{"formula": "intermetallic InSn2Bi", "sg": "P4/mmm", "xc": "r2SCAN+rVV10", "colour CIELAB (L*)": 91, "colour CIELAB (a*)": 2, "colour CIELAB (b*)": -3, "colour CIELAB (C*)": 3}
{"formula": "intermetallic CaMg5Zn2", "sg": "Immm", "xc": "r²SCAN", "colour CIELAB (L*)": 90, "colour CIELAB (a*)": -1, "colour CIELAB (b*)": 0.00, "colour CIELAB (C*)": 1}
{"formula": "intermetallic Ti2MoPd", "sg": "Fm-3m", "xc": "r²SCAN", "colour CIELAB (L*)": 81, "colour CIELAB (a*)": -4, "colour CIELAB (b*)": -6, "colour CIELAB (C*)": 7}
{"formula": "intermetallic Rh2SnBi", "sg": "Pmc2_1", "xc": "r²SCAN", "colour CIELAB (L*)": 78, "colour CIELAB (a*)": 1, "colour CIELAB (b*)": 4, "colour CIELAB (C*)": 4}
{"formula": "intermetallic LaNiPt", "sg": "P-6m2", "xc": "r²SCAN", "colour CIELAB (L*)": 78, "colour CIELAB (a*)": -1, "colour CIELAB (b*)": 0.00, "colour CIELAB (C*)": 1}
{"formula": "Ti5Si2Te2", "sg": "Cmce", "xc": "r²SCAN", "colour CIELAB (L*)": 73, "colour CIELAB (a*)": 2, "colour CIELAB (b*)": 5, "colour CIELAB (C*)": 5}
{"formula": "scandium boride ScB4", "sg": "P4/mbm", "xc": "r²SCAN", "colour CIELAB (L*)": 70, "colour CIELAB (a*)": -5, "colour CIELAB (b*)": 6, "colour CIELAB (C*)": 8}
{"formula": "C14 YOs2", "sg": "P6_3/mmc", "xc": "r²SCAN", "colour CIELAB (L*)": 83, "colour CIELAB (a*)": 3, "colour CIELAB (b*)": 3, "colour CIELAB (C*)": 4}